Computed values

crystal	symmetry	functional	remark	formation energy referenced to the P63/mmc phases of Nb2AlC and Nb2SiC [meV/atom]
orthorhombic AlNb6Si2C3	Cmcm	r2SCAN+rVV10	doubtful: it includes the strain energy of another functional's geometry	20.22
hexagonal Al5Nb12SiC6	P-62m	r2SCAN+rVV10	doubtful: it includes the strain energy of another functional's geometry	7.505
Nb12AlSi5C6	P-62m	DFT (r2SCAN)	-	10.48